{"formula": "Ca2SrF6", "sg": "I4/mmm, tetragonal", "xc": "r2SCAN+rVV10", "shear modulus [GPa]": 41, "Young's modulus [GPa]": 106}
{"formula": "LiC6O5N2H5", "sg": "P21/m", "xc": "r2SCAN+D4", "shear modulus [GPa]": 13, "Young's modulus [GPa]": 35}
{"formula": "Al2CuTh", "sg": "Cmcm, orthorhombic", "xc": "DFT-r2SCAN", "shear modulus [GPa]": 61, "Young's modulus [GPa]": 154}
{"formula": "antiperovskite Ca3GeN", "xc": "DFT-r2SCAN", "shear modulus [GPa]": 43, "Young's modulus [GPa]": 103}
{"formula": "Ga8Cu3Lu3", "sg": "Immm, orthorhombic", "xc": "DFT-r2SCAN", "shear modulus [GPa]": 53, "Young's modulus [GPa]": 135}
{"formula": "TaAlSr4O8", "sg": "Cmmm, orthorhombic", "xc": "DFT-r2SCAN", "shear modulus [GPa]": 80, "Young's modulus [GPa]": 202}
{"formula": "In3Ca", "sg": "Pm-3m, cubic", "xc": "r2SCAN+rVV10", "shear modulus [GPa]": 28, "Young's modulus [GPa]": 69}
{"formula": "Y5SiS4", "sg": "I4/m, tetragonal", "xc": "r2SCAN+rVV10", "shear modulus [GPa]": 58, "Young's modulus [GPa]": 145}
{"formula": "Ga2CuPt2Tb", "sg": "Cmmm, orthorhombic", "xc": "DFT-r2SCAN", "shear modulus [GPa]": 52, "Young's modulus [GPa]": 141}
{"formula": "InNiSm", "sg": "P-62m, hexagonal", "xc": "DFT-r2SCAN", "shear modulus [GPa]": 31, "Young's modulus [GPa]": 83}
{"formula": "GaAcO3", "sg": "Pm-3m, cubic", "xc": "DFT-r2SCAN", "shear modulus [GPa]": 113, "Young's modulus [GPa]": 283}
{"formula": "W17SnSe36", "sg": "P-6m2, hexagonal", "xc": "r2SCAN+rVV10", "shear modulus [GPa]": 35, "Young's modulus [GPa]": 86}
{"formula": "half-Heusler PtScSb", "xc": "r2SCAN+rVV10", "shear modulus [GPa]": 62, "Young's modulus [GPa]": 159}
{"formula": "RuPd8Se15", "sg": "R3, rhombohedral", "xc": "r2SCAN+rVV10", "shear modulus [GPa]": 15, "Young's modulus [GPa]": 44}
{"formula": "ordered Mg0.2Zn0.8Te", "sg": "P3m1, trigonal", "xc": "DFT-r2SCAN", "shear modulus [GPa]": 21, "Young's modulus [GPa]": 55}
{"formula": "α-silver antimony sulfide", "sg": "C2/c, monoclinic", "xc": "DFT-r2SCAN", "shear modulus [GPa]": 11, "Young's modulus [GPa]": 29}
{"formula": "Y4Al4O11", "sg": "P1", "xc": "DFT-r2SCAN", "shear modulus [GPa]": 114, "Young's modulus [GPa]": 283}
{"formula": "Ga3PtCa", "sg": "I4mm, tetragonal", "xc": "r2SCAN+rVV10", "shear modulus [GPa]": 30, "Young's modulus [GPa]": 80}
{"formula": "SnAu2F8", "sg": "C2/m, monoclinic", "xc": "DFT-r2SCAN", "shear modulus [GPa]": 8, "Young's modulus [GPa]": 21}
{"formula": "lacunar spinel Mo4AlS8", "sg": "F-43m, cubic", "xc": "DFT-r2SCAN", "shear modulus [GPa]": 55, "Young's modulus [GPa]": 138}
{"formula": "RbVO3 (rubidium metavanadate)", "sg": "Pbcm, orthorhombic", "xc": "DFT-r2SCAN", "shear modulus [GPa]": 14, "Young's modulus [GPa]": 35}
{"formula": "Pt9Ag17Si", "sg": "R3m", "xc": "DFT-r2SCAN", "shear modulus [GPa]": 43, "Young's modulus [GPa]": 117}
{"formula": "Cu2NiSiO5", "sg": "C2/m", "xc": "r2SCAN+U", "shear modulus [GPa]": 52, "Young's modulus [GPa]": 137}
{"formula": "NiFe7", "sg": "Im-3m, cubic", "xc": "DFT-r2SCAN", "shear modulus [GPa]": 92, "Young's modulus [GPa]": 238}